First-principles data

Q: What does DD-r2SCAN give for magnesium replacing silicon neighboring the fluorine interstitial in 4H-SiC (space group P6$_{3}$mc) (Si(h) site, total magnetization 0 μ_B (q = -1) and 1 μ_B (q = -2), metastable structure at q = -1) (remark: a lower electronic state was found; one charge is never the lowest (negative U); one vibration describes it poorly; such values missed their lab check)?
A: The Huang Rhys factor (charge -1, from the geometry of charge -2) is 37, the effective phonon energy (charge -1, along the -1/-2 configuration coordinate) is 41 meV and the effective phonon energy (charge -2, along the -1/-2 configuration coordinate) is 48 meV.

Q: What does r2SCAN give for a vacancy on the oxygen sublattice neighboring the hydrogen interstitial in low quartz (SiO$_{2}$) (total magnetic moment 0 μB for q = +1 and 1 μB for q = 0) (remark: one charge is never the lowest (negative U); one vibration describes it poorly; from an extrapolated curve; such values missed their lab check)?
A: The Huang Rhys factor (charge 0, from the geometry of charge +1) is 160.

Task: estimate the HSE06 result for antimony replacing hafnium in hafnon (HfSiO$_{4}$) (total magnetic moment 1 μB for q = -2 and 0 μB for q = -3) (remark: one charge is never the lowest (negative U); a lower electronic state was found; one vibration describes it poorly; such values missed their lab check).
Answer: Huang Rhys factor (charge -2, from the geometry of charge -3) 79, effective phonon energy (charge -2, along the -2/-3 configuration coordinate) 31 meV, Huang Rhys factor (charge -3, from the geometry of charge -2) 29, effective phonon energy (charge -3, along the -2/-3 configuration coordinate) 51 meV and emission width at 0 K (hole capture at charge -3) 0.47 eV

Task: estimate the r2SCAN result for palladium replacing zirconium in m-ZrO$_{2}$ (total magnetic moment 1 μB for q = -3 and 0 μB for q = -4) (remark: it has rearranged away from the named sites; a lower electronic state was found; one vibration describes it poorly; such values missed their lab check).
Answer: Huang Rhys factor (charge -3, from the geometry of charge -4) 73, effective phonon energy (charge -3, along the -3/-4 configuration coordinate) 21 meV, Huang Rhys factor (charge -4, from the geometry of charge -3) 54 and effective phonon energy (charge -4, along the -3/-4 configuration coordinate) 22 meV